DFT results

HSEsol run on SnTe (R-3m), sheet, 2 layers (remark: doubtful: the step to a band edge, which was taken from another method's bands, may not hold here) finished: E_vac − E_CBM = 4.08 eV [measured: SnTe (cubic, Fm-3m): electron affinity 4.5 eV (298 K)]
vdW-DF-cx run on Pd₃Ni (001) surface (C2/c), t_film = 4.4 Å (remark: doubtful: it includes the strain energy of another functional's geometry) finished: E_surf = 1.97 J m-2